Relaxed structures from a DFT study of interstitial H near the interface of ZrO2/SiO2 on Si(001)

They can include metastable forms and reference structures, such as a clean host or a free molecule. Learned potentials proposed many of the starting structures, and made any amorphous part.

A periodic cell (H5O130Si122Zr33, charge -1), relaxed in r2SCAN:
290
Lattice="10.8885 0 0 0 10.8885 0 1.0815 -0.3679 38.1182" pbc="T T T"
O 2.865 2.728 0.185
O 8.325 8.113 0.248
Si 4.045 3.853 0.302
Si 9.472 9.265 0.294
Si 1.6 1.729 0.431
Si 2.011 7.037 0.391
Si 4.112 9.382 0.44
Si 7.206 6.968 0.519
Si 7.521 1.79 0.575
Si 9.192 3.573 0.624
Si 2.833 0.047 1.632
Si 0.253 8.138 1.565
Si 8.491 0.018 1.737
Si 5.686 2.774 1.667
Si 3.038 5.457 1.741
Si 8.314 5.377 1.817
Si 5.639 8.19 1.769
Si 0.109 2.756 1.874
Si 4.281 1.372 2.992
Si 9.792 6.786 3.017
Si 1.539 9.523 3.019
Si 1.569 4.151 3.089
Si 7.041 9.569 3.069
Si 9.79 1.29 3.217
Si 6.934 4.094 3.179
Si 4.348 6.798 3.151
Si 5.635 0.02 4.405
Si 2.936 2.73 4.394
Si 2.918 8.182 4.41
Si 8.41 8.159 4.389
Si 8.355 2.699 4.464
Si 0.221 5.48 4.461
Si 0.263 10.828 4.513
Si 5.651 5.458 4.554
Si 1.613 1.363 5.809
Si 6.986 1.354 5.806
Si 4.256 4.072 5.823
Si 9.74 4.083 5.798
Si 1.573 6.836 5.805
Si 7.064 6.827 5.825
Si 4.291 9.535 5.786
Si 9.741 9.489 5.817
Si 8.366 -0.014 7.137
Si 2.956 0.009 7.183
Si 0.22 2.717 7.155
Si 5.641 2.721 7.162
Si 8.398 5.44 7.186
Si 2.914 5.461 7.158
Si 0.21 8.149 7.187
Si 5.667 8.18 7.16
Si 9.721 1.349 8.5
Si 4.319 1.369 8.548
Si 1.566 4.104 8.517
Si 7.003 4.072 8.522
Si 4.299 6.798 8.516
Si 1.574 9.518 8.523
Si 7.033 9.535 8.53
Si 9.748 6.797 8.562
Si 5.697 0.013 9.894
Si 11.06 -0.033 9.856
Si 8.351 2.695 9.877
Si 2.958 2.773 9.864
Si 5.652 5.434 9.889
Si 11.1 5.429 9.911
Si 2.954 8.168 9.881
Si 8.371 8.163 9.906
Si 1.565 1.368 11.102
Si 9.685 4.07 11.225
Si 1.588 6.807 11.244
Si 4.357 9.523 11.224
Si 7.029 1.347 11.314
Si 4.321 4.092 11.302
Si 6.993 6.8 11.254
Si 9.709 9.523 11.295
Si 2.97 0.072 12.43
Si 11.062 2.642 12.463
Si 8.339 5.441 12.61
Si 2.966 5.502 12.634
Si 11.112 8.158 12.607
Si 8.331 -0.052 12.724
Si 5.681 2.716 12.69
Si 5.682 8.169 12.659
Si 1.531 4.028 13.741
Si 1.672 9.592 13.773
Si 4.281 1.297 13.962
Si 9.785 1.309 13.958
Si 9.735 6.798 13.961
Si 7.013 4.101 14.073
Si 4.256 6.905 14.077
Si 7.003 9.468 14.184
Si 2.624 2.504 15.099
Si 10.94 5.168 15.108
Si 0.558 0.165 15.192
Si 8.729 2.943 15.234
Si 3.28 8.759 15.252
Si 5.096 10.386 15.273
Si 5.844 5.751 15.351
Si 8.243 7.832 15.487
O 1.567 1.374 15.629
O 9.847 4.065 15.701
O 7.06 6.751 15.787
H 0.847 5.801 16.182
O 3.05 3.319 16.433
O 8.191 2.158 16.559
O 11.197 10.226 16.584
H 5.372 -0.068 16.672
O 2.489 8.636 16.71
O 5.094 5.41 16.752
O 8.918 8.096 16.96
Si 1.283 9.347 17.568
O 6.471 3.546 17.862
Si 2.577 3.371 17.987
O 10.021 5.908 17.993
Si 7.853 2.717 18.05
O 1.058 3.978 18.083
Si 5.308 4.635 18.153
Si 9.78 7.497 18.218
O 11.227 8.223 18.238
O 9.217 3.48 18.52
O 2.648 1.884 18.585
O 3.822 4.19 18.659
Si 10.496 4.499 18.675
O 1.964 10.254 18.712
O 7.426 1.534 19.033
O 5.951 5.546 19.316
Si 2.056 0.749 19.563
O 8.989 7.751 19.626
O 11.444 1.252 19.934
O 6.631 10.112 20.025
O 10.739 4.756 20.235
Si 7.517 0.567 20.32
O 9.114 0.268 20.471
Si 6.386 5.203 20.847
O 2.942 0.57 20.889
Si 10.378 1.028 21.112
O 7.836 4.557 21.109
Si 9.205 8.017 21.226
Zr 5.969 8.835 21.384
O 5.301 4.157 21.483
O 6.366 6.684 21.515
O 10.408 8.965 21.529
O 7.074 1.221 21.716
O 3.276 5.747 21.725
O 10.024 2.422 21.922
Zr 9.739 4.479 21.879
O 4.117 8.238 21.879
O 9.338 6.61 22.069
O 7.881 8.614 22.05
O 2.871 3.139 22.197
O 1.556 7.672 22.164
Si 3.914 4.358 22.263
O 11.025 0.279 22.395
Si 3.022 7.177 22.423
O 5.307 10.342 22.642
Zr 3.175 1.026 22.825
Zr 0.685 9.2 23.148
O 11.316 4.839 23.195
O 2.566 9.954 23.349
Zr 7.601 6.648 23.362
Zr 6.58 0.864 23.634
O 4.891 1.984 23.672
O 1.612 1.803 23.809
O 3.865 4.588 23.916
O 6.472 5.032 23.884
O 8.878 4.869 23.982
O 5.886 7.657 24.04
Zr 10.427 1.526 24.058
O 8.405 1.998 24.078
O 3.356 7.207 24.09
Zr 1.852 3.833 24.226
Zr 4.422 9.216 24.224
O 11.537 7.784 24.677
Zr 10.422 6.032 24.847
O 8.718 7.429 24.809
O 10.617 10.592 24.811
O 6.256 10.145 24.957
Zr 7.513 3.634 25.113
Zr 5.061 5.97 25.072
O 3.734 0.317 25.167
O 10.979 3.103 25.32
O 6.564 1.692 25.64
O 1.392 5.454 25.567
Zr 4.522 2.245 25.83
O 2.69 3.028 25.992
O 5.593 4.039 26.009
Zr 2.143 7.294 26.125
O 3.721 8.754 26.121
H 10.039 8.555 26.222
O 6.727 6.311 26.395
O 3.777 6.025 26.624
O 9.867 6.092 26.757
O 8.477 9.946 26.836
Zr 6.654 -0.2 26.904
Zr 8.444 7.742 26.884
Zr 10.484 10.331 26.881
O 1.448 0.772 26.957
O 8.008 3.779 27.01
O 1.309 9.077 27.028
Zr 2.999 10.461 27.022
O 9.914 1.486 27.127
Zr 0.906 2.726 27.242
O 4.666 0.918 27.479
O 6.386 8.831 27.687
Zr 6.526 4.993 27.97
O 1.88 6.836 28.196
O 7.218 1.189 28.314
O 10.385 3.935 28.337
O 9.924 7.946 28.414
Zr 8.88 2.485 28.504
O 2.242 3.748 28.457
O 4.909 3.695 28.536
Zr 3.364 5.45 28.625
O 8.027 6.18 28.698
Zr 9.962 5.884 28.961
O 5.2 6.4 28.998
O 2.826 9.688 29.016
O 10.667 10.348 29.018
Zr 0.866 8.505 29.164
Zr 5.599 1.948 29.35
O 0.876 1.883 29.526
Zr 5.782 8.326 29.537
O 7.292 3.49 29.564
O 5.42 10.512 29.827
O 3.725 1.535 30.058
O 9.232 1.866 30.44
Zr 2.324 2.966 30.372
O 11.152 6.915 30.357
O 2.902 5.099 30.539
O 7.404 8.224 30.552
Zr 10.877 0.49 30.739
Zr 3.621 10.376 30.682
O 9.552 4.675 30.96
O 4.44 8.49 31.1
O 0.963 9.384 31.073
O 5.839 2.532 31.433
Zr 7.921 3.252 31.551
O 1.948 0.9 31.796
O 1.049 3.713 31.87
Si 7.71 8.429 32.12
Si 10.578 4.53 32.188
O 3.502 3.39 32.28
O 7.092 4.956 32.274
Zr 11.175 7.902 32.335
O 9.174 7.883 32.41
O 9.869 0.08 32.471
O 2.425 7.229 32.466
O 7.437 9.972 32.508
Zr 2.523 5.197 32.648
Si 4.833 2.613 32.708
O 7.81 1.726 32.833
O 11.221 5.839 32.87
O 3.194 9.86 32.911
O 6.524 7.606 32.96
Si 8.399 0.257 33.107
O 4.266 1.134 33.1
Si 2.744 0.503 33.173
O 4.75 5.953 33.177
Zr 4.089 7.988 33.163
O 9.781 3.606 33.3
Si 6.395 5.957 33.293
O 5.448 3.32 34.052
O 11.213 8.738 34.163
O 1.926 0.806 34.505
O 2.436 5.208 34.629
O 8.259 0.074 34.739
O 7.204 5.847 34.714
Si 9.992 3.449 34.942
O 3.422 7.626 35.043
O 11.515 2.897 35.309
O 8.803 2.515 35.484
O 9.645 4.915 35.526
O 9.269 7.473 35.472
Si 1.963 1.964 35.64
O 3.495 2.548 35.556
Si 5.12 2.803 35.57
Si 2.447 6.459 35.645
Si 10.767 8.142 35.577
O 6.207 1.579 35.74
Si 8.494 6.065 35.679
Si 7.819 1.247 35.752
O 11.833 6.989 35.97
O 5.446 3.807 36.825
O 10.81 9.228 36.827
O 1.874 1.26 37.107
O 2.877 5.875 37.112
O 7.859 6.003 37.182
O 8.163 0.768 37.256
H 10.775 3.642 37.426
H 5.845 9.585 37.35
O 4.111 7.877 38.093

A periodic cell (H5O130Si122Zr33, charge +1), relaxed in r2SCAN:
290
Lattice="10.8885 0 0 0 10.8885 0 1.0815 -0.3679 38.1182" pbc="T T T"
O 2.877 2.751 0.162
O 8.334 8.123 0.206
Si 4.06 3.871 0.319
Si 9.476 9.28 0.311
Si 2.01 7.051 0.427
Si 4.104 9.392 0.434
Si 1.614 1.761 0.46
Si 7.208 6.989 0.512
Si 7.532 1.808 0.58
Si 9.199 3.592 0.627
Si 2.839 0.064 1.634
Si 0.252 8.157 1.585
Si 8.495 0.035 1.744
Si 5.695 2.786 1.673
Si 8.317 5.399 1.81
Si 3.05 5.472 1.758
Si 5.643 8.212 1.761
Si 0.116 2.786 1.887
Si 4.285 1.389 2.998
Si 9.788 6.804 3.027
Si 1.544 9.548 3.026
Si 1.575 4.175 3.105
Si 7.042 9.588 3.071
Si 9.797 1.312 3.221
Si 6.942 4.116 3.177
Si 4.36 6.822 3.156
Si 5.64 0.042 4.409
Si 2.941 2.75 4.401
Si 2.927 8.206 4.411
Si 8.411 8.181 4.395
Si 0.269 -0.036 4.518
Si 8.362 2.723 4.464
Si 0.224 5.506 4.47
Si 5.661 5.48 4.555
Si 1.618 1.386 5.814
Si 6.992 1.381 5.805
Si 4.263 4.098 5.823
Si 9.744 4.106 5.802
Si 7.068 6.85 5.831
Si 1.58 6.865 5.806
Si 9.745 9.515 5.818
Si 4.296 9.558 5.79
Si 8.373 0.016 7.136
Si 2.96 0.032 7.186
Si 0.224 2.742 7.158
Si 5.645 2.746 7.161
Si 2.923 5.491 7.156
Si 8.403 5.465 7.189
Si 0.217 8.178 7.187
Si 5.671 8.205 7.163
Si 4.323 1.395 8.546
Si 9.725 1.378 8.506
Si 1.573 4.133 8.509
Si 7.004 4.099 8.522
Si 4.302 6.827 8.522
Si 1.579 9.545 8.528
Si 7.04 9.563 8.523
Si 9.756 6.825 8.558
Si 5.706 0.04 9.887
Si 11.064 -0.007 9.859
Si 8.35 2.725 9.88
Si 2.963 2.802 9.855
Si 5.658 5.463 9.89
Si 11.11 5.459 9.903
Si 2.957 8.198 9.89
Si 8.38 8.195 9.897
Si 1.567 1.404 11.094
Si 9.688 4.111 11.214
Si 1.587 6.832 11.247
Si 7.006 6.837 11.246
Si 4.371 9.557 11.223
Si 7.029 1.371 11.315
Si 4.322 4.118 11.295
Si 9.711 9.549 11.297
Si 2.988 0.121 12.416
Si 11.051 2.674 12.447
Si 2.967 5.52 12.629
Si 8.363 5.496 12.607
Si 11.108 8.18 12.612
Si 8.329 -0.029 12.726
Si 5.681 2.746 12.684
Si 5.699 8.197 12.657
Si 1.511 4.056 13.728
Si 1.69 9.623 13.731
Si 9.78 1.343 13.95
Si 4.281 1.342 13.974
Si 7.036 4.14 14.035
Si 9.737 6.841 14.009
Si 4.276 6.916 14.057
Si 7.01 9.495 14.2
Si 0.56 0.184 15.142
Si 2.59 2.53 15.085
Si 10.936 5.184 15.124
Si 8.724 2.984 15.223
Si 3.304 8.776 15.192
Si 5.874 5.764 15.325
Si 5.096 10.417 15.263
Si 8.231 7.867 15.548
O 1.562 1.38 15.646
O 9.846 4.082 15.749
O 7.05 6.777 15.846
H 0.84 5.788 16.219
O 2.949 3.4 16.419
O 8.119 2.227 16.549
O 11.17 10.193 16.511
H 5.348 -0.065 16.678
O 5.132 5.317 16.712
O 2.506 8.62 16.653
O 8.863 8.131 17.069
Si 1.282 9.325 17.459
Si 2.499 3.425 17.964
O 9.955 5.933 18.05
Si 7.802 2.688 18.058
O 6.362 3.437 18.056
Si 5.248 4.605 18.136
O 0.98 4.008 18.169
O 11.273 8.198 18.188
Si 9.807 7.531 18.253
O 2.582 1.926 18.536
O 9.113 3.514 18.58
O 1.934 10.255 18.61
O 3.741 4.241 18.653
Si 10.405 4.517 18.698
O 7.554 1.434 19.022
O 5.878 5.58 19.288
Si 1.997 0.743 19.435
O 9.223 7.813 19.773
O 11.382 1.216 19.883
O 6.608 10.108 20.073
O 10.566 4.752 20.291
Si 7.525 0.545 20.354
O 9.099 0.177 20.647
O 2.917 0.527 20.747
Si 6.098 5.225 20.841
Si 10.402 0.988 21.13
Zr 5.789 8.794 21.28
O 5.034 4.11 21.37
O 7.583 4.822 21.36
Si 9.186 7.98 21.379
O 3.008 5.803 21.643
O 5.85 6.628 21.618
O 6.996 1.287 21.687
O 9.957 2.35 21.94
Zr 9.557 4.374 21.875
O 3.867 8.336 21.941
O 7.651 8.284 21.91
O 2.598 3.187 22.099
Si 3.653 4.397 22.143
O 10.04 9.085 22.114
O 9.409 6.586 22.244
O 11.288 0.358 22.362
Si 2.813 7.196 22.438
O 1.314 7.716 22.405
Zr 2.831 1.107 22.636
O 5.522 10.079 22.765
O 11.095 4.68 23.173
Zr 7.346 6.477 23.198
Zr 11.507 9.374 23.392
Zr 6.535 0.863 23.6
O 2.576 10.114 23.588
O 4.461 1.674 23.743
O 3.72 4.592 23.791
O 1.522 1.866 23.941
O 6.259 4.917 23.917
O 8.678 4.991 23.988
O 8.369 2.197 24.088
O 3.215 7.136 24.064
Zr 10.343 1.609 24.165
O 5.784 7.545 24.203
Zr 4.305 9.06 24.16
Zr 1.758 3.871 24.26
Zr 10.365 6.198 24.472
H 8.286 8.606 24.545
O 8.478 7.649 24.689
O 7.371 10.377 24.73
O 10.537 -0.232 24.939
O 11.262 8.046 24.971
Zr 4.87 5.857 25.121
Zr 7.401 3.682 25.175
O 1.229 5.602 25.32
O 4.757 -0.228 25.489
O 6.406 1.799 25.503
O 10.949 3.011 25.487
Zr 4.331 2.104 25.873
O 2.691 3.314 25.972
O 3.526 8.574 26.036
O 5.428 3.975 26.153
Zr 1.955 7.284 26.241
O 9.687 5.975 26.341
O 6.673 6.193 26.471
Zr 6.681 -0.136 26.641
O 3.589 5.989 26.643
O 2.409 0.956 26.789
Zr 8.372 7.316 26.913
O 8.413 9.43 26.944
Zr 10.343 10.082 27.011
O 7.975 3.677 27.067
O 1.367 9.242 27.183
Zr 3.48 10.208 27.233
O 10.224 1.211 27.279
Zr 1.148 2.553 27.292
O 4.89 1.067 27.588
O 5.616 9.322 27.682
O 10.183 7.802 28.028
Zr 6.531 4.848 28.12
O 7.409 1.047 28.187
O 1.79 6.743 28.241
O 10.49 3.88 28.291
Zr 8.988 2.399 28.471
O 2.328 3.715 28.483
Zr 3.446 5.433 28.68
O 8.207 6.066 28.656
O 4.946 3.78 28.817
Zr 10.171 5.798 28.967
O 5.26 6.478 28.951
O 3.053 9.492 29.145
O 10.595 10.194 29.113
Zr 0.974 8.511 29.22
Zr 5.718 1.781 29.405
O 1.04 1.75 29.467
Zr 5.653 8.462 29.544
O 7.386 3.352 29.552
O 5.499 -0.241 30.082
O 3.772 1.517 30.078
O 11.116 6.983 30.341
O 9.356 1.848 30.404
Zr 2.403 2.963 30.398
O 7.385 8.303 30.392
O 2.828 5.163 30.534
Zr 10.938 0.467 30.778
Zr 3.635 10.438 30.848
O 9.668 4.67 30.895
O 1.11 9.404 31.099
O 4.515 8.554 31.195
O 5.928 2.504 31.465
Zr 7.996 3.238 31.573
O 1.988 0.917 31.848
O 1.108 3.675 31.893
Si 7.749 8.441 31.975
O 3.608 3.448 32.209
Si 10.649 4.528 32.172
O 7.135 4.944 32.218
O 9.229 7.914 32.237
Zr 11.22 7.933 32.384
O 7.507 9.971 32.432
O 9.941 0.052 32.479
O 2.482 7.258 32.498
Si 4.897 2.634 32.714
Zr 2.593 5.219 32.682
O 7.918 1.705 32.795
O 11.285 5.856 32.819
O 6.61 7.59 32.842
O 3.224 9.889 32.988
Si 8.454 0.222 33.108
O 4.275 1.166 33.089
O 4.804 5.98 33.164
Si 6.458 5.967 33.242
Si 2.762 0.534 33.255
O 9.792 3.645 33.264
Zr 4.133 7.998 33.253
O 5.479 3.344 34.058
O 11.196 8.772 34.167
O 1.922 0.824 34.557
O 2.468 5.225 34.637
O 8.257 0.06 34.724
O 7.238 5.866 34.665
Si 10.003 3.467 34.931
O 3.448 7.618 35.083
O 11.534 2.939 35.276
O 8.816 2.507 35.417
O 9.275 7.491 35.432
O 3.51 2.574 35.527
O 9.649 4.932 35.497
Si 5.143 2.821 35.587
Si 10.762 8.166 35.599
Si 7.834 1.247 35.746
O 6.223 1.584 35.71
Si 1.972 2.011 35.675
Si 8.502 6.085 35.673
Si 2.45 6.46 35.687
O 11.831 6.998 35.923
O 5.471 3.821 36.829
O 10.828 9.243 36.831
O 1.873 1.317 37.129
O 2.849 5.876 37.144
O 8.193 0.792 37.242
O 7.859 6.028 37.16
H 5.825 9.587 37.331
H 10.766 3.641 37.414
O 4.103 7.882 38.082

A periodic cell (H5O130Si122Zr33, charge +1), relaxed in r2SCAN:
290
Lattice="10.8885 0 0 0 10.8885 0 1.0815 -0.3679 38.1182" pbc="T T T"
O 2.864 2.748 0.158
O 8.32 8.12 0.205
Si 4.043 3.873 0.319
Si 9.459 9.281 0.309
Si 1.995 7.051 0.427
Si 4.092 9.388 0.432
Si 1.599 1.76 0.455
Si 7.195 6.986 0.51
Si 7.517 1.809 0.581
Si 9.186 3.589 0.625
Si 2.825 0.061 1.629
Si 0.237 8.158 1.582
Si 8.478 0.034 1.743
Si 5.68 2.786 1.672
Si 8.304 5.396 1.808
Si 3.033 5.47 1.758
Si 5.63 8.208 1.76
Si 0.102 2.782 1.885
Si 4.272 1.385 2.994
Si 9.777 6.8 3.023
Si 1.532 9.544 3.023
Si 1.561 4.169 3.104
Si 7.029 9.583 3.07
Si 9.784 1.306 3.219
Si 6.93 4.112 3.176
Si 4.348 6.817 3.155
Si 5.626 0.036 4.406
Si 2.929 2.743 4.399
Si 2.914 8.201 4.408
Si 8.399 8.175 4.392
Si 0.257 -0.042 4.516
Si 8.349 2.717 4.462
Si 0.21 5.5 4.467
Si 5.648 5.473 4.555
Si 1.607 1.378 5.812
Si 6.98 1.372 5.802
Si 4.252 4.088 5.821
Si 9.732 4.098 5.8
Si 7.057 6.843 5.828
Si 1.568 6.857 5.803
Si 9.735 9.506 5.816
Si 4.284 9.551 5.787
Si 8.362 0.005 7.132
Si 2.949 0.022 7.183
Si 0.213 2.733 7.154
Si 5.634 2.736 7.16
Si 2.91 5.48 7.152
Si 8.392 5.456 7.187
Si 0.205 8.167 7.184
Si 5.66 8.196 7.16
Si 4.313 1.383 8.545
Si 9.715 1.366 8.499
Si 1.562 4.122 8.508
Si 6.996 4.087 8.519
Si 4.293 6.814 8.515
Si 1.569 9.533 8.524
Si 7.03 9.552 8.521
Si 9.746 6.814 8.557
Si 5.696 0.027 9.886
Si 11.054 -0.018 9.852
Si 8.343 2.712 9.874
Si 2.952 2.791 9.854
Si 11.099 5.446 9.903
Si 5.647 5.45 9.885
Si 2.948 8.182 9.883
Si 8.368 8.183 9.895
Si 1.557 1.389 11.091
Si 9.681 4.093 11.214
Si 1.582 6.818 11.243
Si 6.994 6.821 11.241
Si 4.361 9.536 11.217
Si 7.023 1.36 11.31
Si 4.315 4.105 11.293
Si 9.703 9.538 11.291
Si 2.977 0.1 12.406
Si 11.046 2.658 12.451
Si 2.959 5.506 12.628
Si 8.347 5.474 12.601
Si 11.103 8.169 12.603
Si 8.324 -0.039 12.72
Si 5.675 2.732 12.68
Si 5.687 8.177 12.654
Si 1.514 4.035 13.733
Si 1.68 9.61 13.731
Si 4.277 1.317 13.956
Si 9.771 1.33 13.954
Si 7.021 4.125 14.043
Si 9.732 6.819 13.983
Si 4.265 6.898 14.064
Si 7.003 9.481 14.184
Si 0.556 0.174 15.143
Si 2.603 2.505 15.083
Si 10.934 5.173 15.11
Si 8.718 2.975 15.226
Si 3.296 8.764 15.191
Si 5.86 5.751 15.341
Si 5.092 10.4 15.255
Si 8.228 7.85 15.51
O 1.561 1.369 15.649
O 9.846 4.072 15.74
O 7.047 6.767 15.824
H 0.845 5.794 16.191
O 3.02 3.35 16.418
O 11.162 10.181 16.51
O 8.119 2.232 16.564
H 5.345 -0.073 16.667
O 2.503 8.616 16.655
O 5.146 5.34 16.756
O 8.873 8.107 17.023
Si 1.27 9.307 17.458
Si 2.541 3.394 17.955
O 9.968 5.888 17.983
Si 7.833 2.693 18.078
O 6.428 3.5 18.104
O 1.023 3.991 18.107
Si 5.275 4.629 18.181
Si 9.805 7.483 18.2
O 11.265 8.167 18.172
O 2.57 1.9 18.545
O 9.174 3.472 18.599
O 1.901 10.234 18.622
O 3.776 4.201 18.671
Si 10.457 4.496 18.658
O 7.542 1.438 19.029
Si 1.98 0.72 19.445
O 5.864 5.616 19.353
O 9.18 7.719 19.708
O 11.379 1.195 19.934
O 6.616 10.099 20.086
O 10.669 4.769 20.237
Si 7.506 0.554 20.365
O 9.072 0.19 20.678
O 2.911 0.508 20.748
Si 6.163 5.25 20.893
Si 10.379 0.981 21.168
Si 9.257 7.942 21.303
Zr 5.859 8.784 21.324
O 5.147 4.094 21.434
O 7.673 4.869 21.361
O 3.119 5.78 21.623
O 6.966 1.292 21.695
O 5.913 6.632 21.717
Zr 9.685 4.388 21.842
O 7.761 8.287 21.917
O 3.905 8.364 21.855
O 10.235 9.039 21.859
O 9.96 2.367 21.955
O 2.674 3.194 22.097
Si 3.75 4.387 22.175
O 9.51 6.575 22.217
O 11.206 0.354 22.438
Si 2.937 7.176 22.404
O 1.438 7.674 22.485
Zr 2.86 1.143 22.612
O 5.484 10.114 22.754
O 11.209 4.711 23.147
Zr 7.553 6.449 23.187
Zr 11.474 9.303 23.368
Zr 6.529 0.851 23.614
O 2.517 10.129 23.552
O 4.481 1.676 23.728
O 3.8 4.573 23.821
O 1.559 1.863 23.937
O 8.792 4.797 23.928
O 6.363 5.025 23.994
O 3.482 7.124 23.991
O 8.374 2.048 24.14
Zr 4.194 9.175 24.129
Zr 10.371 1.571 24.197
O 5.978 7.794 24.234
Zr 1.818 3.868 24.252
Zr 10.376 6.074 24.591
H 6.636 8.451 24.573
O 8.577 7.315 24.753
O 7.181 10.28 24.771
O 10.54 10.606 24.949
O 11.267 7.98 24.958
Zr 7.419 3.622 25.159
Zr 4.931 5.889 25.194
O 1.333 5.589 25.332
O 4.643 -0.181 25.509
O 6.379 1.791 25.517
O 10.977 3.043 25.465
Zr 4.307 2.098 25.889
O 2.708 3.324 25.996
O 3.455 8.594 25.985
O 5.45 4.009 26.146
Zr 1.927 7.28 26.288
O 9.864 5.916 26.542
O 6.606 6.304 26.53
Zr 6.614 -0.142 26.681
O 3.617 6.03 26.672
O 2.371 0.973 26.8
Zr 8.408 7.328 26.816
O 7.983 3.71 27.034
O 8.347 9.438 26.96
Zr 10.294 10.071 27.023
O 10.191 1.224 27.243
O 1.353 9.264 27.191
Zr 3.405 10.21 27.244
Zr 1.125 2.572 27.297
O 4.856 1.088 27.605
O 5.516 9.331 27.683
O 10.176 7.907 27.964
Zr 6.532 4.882 28.12
O 7.38 1.063 28.189
O 10.48 3.845 28.299
O 1.754 6.739 28.261
Zr 8.976 2.394 28.478
O 2.312 3.724 28.494
O 8.213 6.091 28.62
Zr 3.442 5.432 28.707
O 4.938 3.806 28.802
Zr 10.171 5.81 28.859
O 5.249 6.478 28.991
O 10.568 10.235 29.119
Zr 0.928 8.542 29.233
O 2.995 9.53 29.173
Zr 5.703 1.808 29.408
O 1.015 1.756 29.475
O 7.373 3.375 29.536
Zr 5.647 8.462 29.549
O 5.497 -0.224 30.081
O 3.762 1.538 30.082
O 11.034 7.007 30.302
O 9.321 1.841 30.402
Zr 2.372 2.962 30.407
O 7.372 8.313 30.406
O 2.806 5.166 30.547
Zr 10.914 0.477 30.797
O 9.642 4.648 30.879
Zr 3.645 10.461 30.853
O 1.039 9.408 31.119
O 4.5 8.559 31.183
O 5.903 2.534 31.457
Zr 7.979 3.261 31.57
O 1.975 0.92 31.847
O 1.083 3.667 31.901
Si 7.715 8.452 31.993
O 3.577 3.45 32.222
Si 10.62 4.522 32.154
O 7.111 4.963 32.217
O 9.185 7.914 32.276
Zr 11.174 7.925 32.381
O 7.475 9.986 32.438
O 9.91 0.076 32.495
O 2.453 7.259 32.49
Si 4.877 2.646 32.713
Zr 2.561 5.219 32.69
O 7.881 1.723 32.792
O 11.259 5.852 32.797
O 6.567 7.604 32.852
O 3.213 9.895 32.983
Si 8.419 0.243 33.111
O 4.265 1.169 33.078
O 4.774 5.979 33.17
Si 6.429 5.976 33.246
Zr 4.102 7.997 33.248
Si 2.749 0.539 33.253
O 9.765 3.648 33.259
O 5.46 3.351 34.059
O 11.177 8.767 34.164
O 1.91 0.827 34.555
O 2.432 5.231 34.643
O 8.223 0.074 34.725
O 7.214 5.874 34.667
Si 9.979 3.472 34.926
O 3.42 7.623 35.08
O 11.509 2.938 35.27
O 8.79 2.518 35.419
O 9.251 7.498 35.435
O 3.487 2.586 35.523
O 9.631 4.94 35.489
Si 5.119 2.832 35.588
Si 10.739 8.172 35.598
O 6.196 1.595 35.72
Si 1.951 2.017 35.672
Si 8.482 6.09 35.672
Si 2.424 6.467 35.691
Si 7.808 1.259 35.751
O 11.806 7.006 35.936
O 5.447 3.833 36.83
O 10.804 9.252 36.829
O 1.856 1.321 37.126
O 2.83 5.878 37.144
O 8.173 0.798 37.242
O 7.843 6.026 37.16
H 5.816 9.582 37.33
H 10.751 3.639 37.412
O 4.092 7.878 38.081
